DFT results

At the rev-vdW-DF2 level, adsorbed SiF4 on Si–Ti-terminated C54-TiSi2(131) (lattice constants ordered a < b < c) shows a shortest bond from adsorbate F to surface Ti of 2.28 Å and a longest F-Si bond length within the adsorbate of 1.61 Å.